DFT results

UPt$_4$Cd [F-43m] by r2SCAN (remark: not the ground state) => magnetic moment per atom 0.36 μ_B/atom